Task: estimate the r2SCAN+U, Reuss's bound at 300 K result for La5Mo4O16 in P1.
Answer: r2SCAN+U Reuss bulk modulus BR at room temperature 127.6 GPa